Formula & Case & Method & Remark & Local magnetic moment on the Ag atom in charge state -1, within its PAW sphere [Bohr magnetons] & Local magnetic moment on the Ag atom in charge state -2, within its PAW sphere [Bohr magnetons] \\
\hline
cubic SrTiO3 & substitutional Ag on the Ti site (Ag_Ti) & DFT-r2SCAN & the spin is unsure & 0.79 & 0.48 \\